Simulation summary

Task: estimate the CCSD(T)//ωB97X-D3(BJ) result for the gas-phase ion-pair formation e⁻ + TiFCl3 → TiFCl2⁺ + Cl⁻ + e⁻ (remark: not checked against measurements; some of this molecule's thresholds have a large triples correction).
Answer: 0 K thermochemical threshold energy 9.50 eV

Task: estimate the ωB97M-V//ωB97X-D3(BJ) result for gaseous ReOCl⁻ (doublet, anion of: chlorooxorhenium).
Answer: electronic energy difference E(quartet) − E(doublet) 0.25 eV

Task: estimate the r2SCAN+rVV10 result for wz-AlN with a cation-site La concentration of 33.3% ((0001) film, biaxial strain ε = -3%, one quasi-random cation arrangement in an Al32La16N48 cell) (remark: the same calculation in HSE06 missed its lab check).
Answer: calculated energy gap (counting any defect levels) 2.3 eV

Task: estimate the r2SCAN ΔSCF on r2SCAN+rVV10 geometries result for an N atom (bonded to 2 C and Ti, and to Si of the surface; one of 2 alike) of intact adsorbed Ti(NMe2)4 on pristine p(2×2)-reconstructed Si(100) with buckled dimers (coverage 0.85 × 10¹⁴ cm⁻²) (remark: not checked against measurements; partly dissociated, with a bond stretched by over 18%).
Answer: N 1s core-level shift (CLS) referenced to N bonded to 2 C and Ti in a free Ti(NMe2)4 molecule 1.40 eV, initial-state part of the N 1s shift (relative to N bonded to 2 C and Ti in gaseous Ti(NMe2)4) 3.00 eV and final-state (screening) part of the N 1s shift (relative to N bonded to 2 C and Ti in gaseous Ti(NMe2)4) -1.60 eV

Task: estimate the r2SCAN on r2SCAN+rVV10 geometries result for a surface O atom (bonded to 3 Hf; 3.9 Å below the adsorbate-free surface's top heavy atom) beside intact adsorbed HfCp(NMe2)3 on am-HfO2 with a surface OH concentration of 6.7 per nm² (coverage 0.84 × 10¹⁴ cm⁻²) (remark: one small patch, and a learned potential made the glass; at best metastable, as a reacted form is lower; a bond of the surface opens).
Answer: ground-state QTAIM charge of O -1.27 e and Bader charge on O in the core-hole state, including the charge of the hole -0.78 e

Q: What does r2SCAN-D4//ωB97X-D3(BJ) give for the gas-phase dissociative ionization e⁻ + EtOH → C2H5 + OH⁺ + 2 e⁻ (parent molecule: ethanol)?
A: The 0 K thermochemical threshold energy is 16.67 eV.

Task: estimate the HSE result for polar orthorhombic (Pca21) HfO2 with Al on 3.12% of the cation sites and Ta on 3.12% of the cation sites (unstressed, disorder represented by a single Hf30AlTaO64 quasirandom cell) (remark: not checked against measurements).
Answer: ε_∞ (mean) 4.42

Q: What does rev-vdW-DF2 give for atomic F adsorbed on Mo(110) precovered with 3.6 F per nm² (1.12 nm² cell)?
A: The net atoms-in-molecules (AIM) charge of the adsorbate is -0.70 e, the adsorption-induced work function change is 0.22 eV and the largest harmonic frequency of the adsorbed species is 397 cm^-1.

Q: What does one-shot HSE06 on r2SCAN+rVV10 orbitals and geometries give for a vacuum-separated ZrO2 (110) slab containing 8 cation planes and constructed from the non-centrosymmetric orthorhombic structure (space group Pca2_1) (c as the polar axis, uptake of 3 NH3 per surface in a 37 Å² cell) (remark: not checked against measurements; some molecules are loosely bound and turn easily; sensitive to the arrangement of H; the k-mesh can miss a band edge)?
A: The IP (average of both sides) is 5.94 eV, the electron affinity χ (two-surface average) is 0.71 eV and the calculated energy gap (counting any surface states) is 5.2 eV.

Task: estimate the r²SCAN result for the 12 O atoms (those within 4 Å of the defect) at an O vacancy holding one H (charge -1; as H on metal; the missing O was bonded to 3 In and 1 Zn; nearest metals In at 2.2 Å, In at 2.2 Å, Zn at 2.3 Å, In at 2.3 Å and Ga at 3.2 Å) in amorphous indium gallium zinc oxide with an atomic ratio of In:Ga:Zn = 4:2:3 (remark: not checked against measurements; a learned potential made the glass; it may ionize in a larger cell; metals trap two of the electrons, and in HSE06 such forms are almost never as stable as charge +1; without the cell's charged background, about 0.2 eV higher per unit of positive charge).
Answer: average initial-state O 1s BE shift vs. the same atoms in the defect-free cell 0.01 eV

Task: estimate the HSE06 on r2SCAN geometries result for a Ga atom (bonded to 4 O at 1.80 to 1.88 Å) in amorphous indium gallium zinc oxide with an atomic ratio of In:Ga:Zn = 3:2:1 (quenched sample no. 2, free of defects) (remark: such values missed their lab check; a learned potential made the glass).
Answer: ⁷¹Ga quadrupole coupling constant (C_Q) 19.4 MHz

Q: What does LC-ωPBE-D3(BJ)/SMD//B3LYP-D4 with no outer waters give for the aqueous-phase complexation reaction Ti(OH)4(H2O)2 + NH3 ⇌ Ti(NH3)(OH)4 + 2 H2O (remark: not checked against measurements, and ωB97M-V/SMD's mean absolute error on binding constants is 8.1 log units)?
A: The log_10 K (25 °C) is 6.7.

Q: What does transition-state theory on r2SCAN+rVV10 give for the ligand transfer F* + Al(CH3)3 → CH3* + AlF(CH3)2, which hands CH3 to a top Al atom (originally bonded to 2 O and 2 F) on fluorinated α-phase Al2O3(0001) with 10.2 F per square nanometre (1.37 nm² slab cell) (remark: this method missed its lab check on barriers; a higher saddle may lie on the way; the products lie above the transition state; the saddle may be that of another motion; the starting site has a lower form)?
A: The lg(k/s⁻¹) at 150 °C, reactant already adsorbed is 10.5, the lg(k/s⁻¹) at 250 °C, reactant already adsorbed is 11.0 and the lg(k/s⁻¹) at 350 °C, reactant already adsorbed is 11.3.

Q: What does HSE06-D3(BJ)//r2SCAN+rVV10 give for the reaction O-H* + Ta(NMe2)5 → O-Ta(NMe2)4* + HNMe2 (Ta(NMe2)5 = pentakis(dimethylamido)tantalum) on amorphous SiO2 film surface with an areal OH density of 4.1/nm² (in-plane cell area 1.45 nm²) (remark: not checked against measurements; one patch of a glass that a learned potential made; the slab has a lower form)?
A: The ΔE, separated reactants → adsorbed products is -1.89 eV, the reaction energy including product desorption, relative to the separated reactants is -1.73 eV and the desorption energy of the gaseous by-product is 0.16 eV.

Task: estimate the DD-r2SCAN result for As on N's site in beta-Si3N4 (space group P63/m) (on the N site with 3 Si neighbours at a mean 1.74 Å, net spin 1 μB at charge +1 and 0 μB at charge 0, in a metastable form at charge +1) (remark: one charge is never the lowest (negative U); from an extrapolated curve; such barriers missed their lab check, and real ones can be far lower).
Answer: classical hole capture barrier at charge 0 from the configuration coordinate diagram 0.06 eV

Task: estimate the optB88-vdW//rev-vdW-DF2 result for the reaction Rh(acac)(CO)2* + O* → Rh(acac)(CO)* + CO2* on Rh(111) (acac: acetylacetonate) (remark: the same calculation in rev-vdW-DF2 missed its lab check; the saddle is only one stage's, and another may be higher; DFT didn't follow the whole path).
Answer: transition-state energy relative to the separately adsorbed reactants 1.23 eV

Task: estimate the r²SCAN result for an O atom (bonded to 1 In, 2 Ga and 1 Zn; 2.93 Å from the defect) at an O vacancy holding two H (charge +2; as one H on metal and a hydroxyl; the missing O was bonded to 2 Ga and 1 Zn; nearest metals Ga at 1.8 Å, Ga at 1.9 Å, Zn at 2.5 Å, Zn at 3.9 Å and Ga at 3.9 Å) in amorphous InGaZnO4 (remark: such values missed their lab check; a learned potential made the glass).
Answer: C_Q(¹⁷O) 3.11 MHz and EFG asymmetry parameter η 0.69

Task: estimate the PBE0-D3(BJ)//ωB97X-D3(BJ) result for HfF4⁻ formation through loss of neutral H2O in DEA to gaseous HfF4(OH2) (remark: not checked against measurements).
Answer: 0 K thermochemical threshold energy 0.28 eV

Q: What does ωB97M-V/SMD//B3LYP-D4 give for the aqueous oxidation of the Si-Si bond of Si(SiH3)2(OH)-SiH3 (a cluster model of silicon) by HO2⁻ (4 further explicit waters, etchant at 1 mol/L, multistep oxidation) (remark: this method missed its lab check)?
A: The largest free energy barrier at 25 °C measured from the reactants or any preceding minimum is 34.9 kJ/mol, the common logarithm of the transition-state theory (TST) rate per bond per second in 1 molar etchant at 25 °C is 6.7 and the log10 k_Eyring (second order, per bond, k in L mol⁻¹ s⁻¹, dilute limit, 25 °C) is 9.1.

Q: What does harmonic transition-state theory on optB88-vdW//rev-vdW-DF2 give for CH3OH* → CH3* + OH* on Ir(111) precovered with 13.6 F atoms/nm² (slab cell with a surface area of 1.03 nm²) (remark: the same calculation in rev-vdW-DF2 missed its lab check on clean surfaces' barriers; any barrier to entering the layer is left out; only an estimate, as no saddle converged)?
A: The log10 of the unblocked reaction probability per gas-surface encounter at 300 °C (no blocking by the layer) is 0.0.

Task: estimate the non-spin-polarized r2SCAN+rVV10//rev-vdW-DF2 in VASP result for the cleavage of Nb(CH3)3Cl2 adsorbed on NbSi2(10-12) into Nb(CH3)2Cl2 and CH3 surface species (remark: the same calculation in rev-vdW-DF2 missed its lab check; these minima needn't be the lowest).
Answer: E_TS − E_min, with min the local minimum just before the transition state 0.109 eV and reverse activation energy relative to the adjacent product-side local minimum 1.178 eV

Q: What does r2SCAN+rVV10 give for a 5-atom Rh cluster on monolayer MoTe2 (lowest heaped or upright form)?
A: The minimum intra-cluster Rh-Rh bond length is 2.44 Å, the nearest-neighbor distance to a surface Te atom is 2.44 Å, the total Bader charge of the cluster is -0.70 e, the Hirshfeld-partitioned net spin moment on the supported cluster is 4.2 Bohr magnetons and the E_adh, frozen free-cluster reference (positive = bound) is 7.31 eV.

Q: What does scalar-relativistic r2SCAN give for the Be–Au pair (neutral atoms, isolated) (screened-to-unscreened ratio of the internuclear potential, for the lowest state found) (remark: not checked against measurements)?
A: The screening function Φ(R = 1.6 Å) is -0.000229 and the screening function Φ(R = 1.8 Å) is -0.000941.

Q: What does a collision-limit estimate on CCSD(T)//PBE0-D3(BJ) give for the gas-phase reaction In(nPr)Cl2 → InCl2 + nPr (remark: not checked against measurements)?
A: The log10 of the upper-bound first-order rate constant (s⁻¹) in the high-pressure limit at 200 °C is -8.7, the log10 of the upper-bound first-order rate constant (s⁻¹) in the high-pressure limit at 300 °C is -3.7 and the log10 of the upper-bound first-order rate constant (s⁻¹) in the high-pressure limit at 400 °C is -0.2.

Q: What does PBEsol on r2SCAN geometries give for the point defect Co_N in divanadium nitride (V2N) (space group P-31m) (most stable of the symmetry-inequivalent sites, chemical-potential limits from the pure elements or the onset of spontaneous vacancies, other compounds neglected) (remark: not checked against measurements)?
A: The E_sol(Co), V-rich, μ_Co = E_bulk(Co) is 2.22 eV and the E_sol(Co), N-rich, μ_Co = E_bulk(Co) is 5.59 eV.

Task: estimate the harmonic transition-state theory on r2SCAN+rVV10//rev-vdW-DF2 result for the elementary step CHNH* → CNH* + H* at the Al/Sc-terminated (111) surface of Al3Sc (remark: the same calculation in rev-vdW-DF2 missed its lab check on barriers).
Answer: log10 of the rate constant of the forward reaction in s⁻¹ at 200 °C -3.2, log10 of the rate constant of the forward reaction in s⁻¹ at 300 °C -0.2, log10 of the rate constant of the forward reaction in s⁻¹ at 400 °C 1.8 and common logarithm of the rate constant of the back reaction in s⁻¹ per site, at 300 °C and unit coverages 3.1

Q: What does PBE0-D3(BJ) on r2SCAN+rVV10 geometries give for the reaction Si-O + NH3 → Si-NH2 + H-O of one molecule with one Si-O bond in Si32C16O48H32 model of organosilicate glass (SiCOH) in which one bridge in four is CH2 (breaking one 1.62 Å bond, chosen for its low saddle-point energy, between an attacked Si with 4 O ligands and a leaving O linking 2 Si at an angle of 135°) (remark: not checked against measurements; the glass is a bond-switching model)?
A: The insertion energy of the intact molecule from the gas phase to a site beside the bond in the empty glass is -0.19 eV.

Q: What does r2SCAN + T-matrix and Boltzmann transport give for the point defect In_Sn in rutile tin dioxide (space group P42/mnm) (q = -1, defect density 1×10²⁰ cm⁻³, without phonon-carrier scattering) (remark: this method missed its lab check on dopants that give free carriers; the defect's scattering is probably a little low)?
A: The average rate of phonon scattering by defects at 1.5 THz from bond-stiffness changes alone is 0.11 ns⁻¹, the average rate of phonon scattering by defects at 2 THz from bond-stiffness changes alone is 0.43 ns⁻¹, the average rate of phonon scattering by defects at 3 THz from bond-stiffness changes alone is 13 ns⁻¹, the average rate of phonon scattering by defects at 4 THz from bond-stiffness changes alone is 16 ns⁻¹, the average rate of phonon scattering by defects at 6 THz from bond-stiffness changes alone is 24 ns⁻¹ and the average rate of phonon scattering by defects at 8 THz from bond-stiffness changes alone is 41 ns⁻¹.

Task: estimate the r²SCAN result for As_i diffusion in magnesium oxide (MgO) (path: the lowest for long-range travel, charge -1) (remark: a rival form or path lies close; not checked against measurements).
Answer: activation energy for migration under hydrostatic strain, volume change -1.5% 1.119 eV, activation energy for migration under hydrostatic strain, volume change +1.5% 1.002 eV, E_m under [110] uniaxial stress at -1% strain (most favourable orientation) 1.082 eV and E_m under [110] uniaxial stress at +1% strain (most favourable orientation) 0.918 eV

Task: estimate the scalar-relativistic CCSD(T) result for the Rh–Cs pair (neutral atoms, isolated) (most stable electronic state found, E = 0 for the dissociated atoms) (remark: not checked against measurements).
Answer: interaction energy at a separation of 0.35 Å 9136.2 eV, interaction energy at a separation of 0.4 Å 6332.4 eV, interaction energy at a separation of 0.45 Å 4584.6 eV, interaction energy at a separation of 0.5 Å 3403.9 eV, interaction energy at a separation of 0.6 Å 1930.6 eV and interaction energy at a separation of 0.7 Å 1118.7 eV

Q: What does r2SCAN + T-matrix and Boltzmann transport give for the point defect Ni_i in gallium arsenide (GaAs) (zero net charge) (remark: this method missed its lab check)?
A: The critical defect density n_c for a 10% loss of lattice thermal conductivity (LTC) at 300 K is 9.5e+18 cm^-3 and the critical defect density n_c for a 50% loss of lattice thermal conductivity (LTC) at 300 K is 1.7e+20 cm^-3.

Task: estimate the harmonic transition-state theory on RPBE//rev-vdW-DF2 result for the reaction between adsorbed cyclo[C(C(C)(CH3))CHCHC(CO)CHCH] and adsorbed O that yields adsorbed cyclo[C(C(C)(CH2))CHCHC(CO)CHCH] and OH on Ru(10-11).
Answer: log10 of the forward reaction rate per site in s⁻¹ at unit coverages and 200 °C -0.4, log10 of the forward reaction rate per site in s⁻¹ at unit coverages and 300 °C 1.9, log10 of the forward reaction rate per site in s⁻¹ at unit coverages and 400 °C 3.6 and common logarithm of the rate constant of the back reaction in s⁻¹ per site, at 300 °C and unit coverages 6.5